DFT results

crystal	symmetry	case	method	γ_surf [J/m2]
ilmenite-type sodium metabismuthate	-	(0001) surface plane	DFT (r2SCAN)	0.33
Hf₄CN	#109	(110) surface plane	DFT (r2SCAN)	2.56